compound & system & functional & Hf–S bond length of the newly formed bond in the product [Å] \\
\hline
hydroxylated (-111) surface of monoclinic HfO2 with terminal and bridging OH coverages of 2.3 and 2.3 nm⁻², respectively & reaction OH* + BuSH → SBu* + H2O (BuSH = butanethiol), surface cell area 1.31 nm² & r2SCAN+rVV10 & 2.54 \\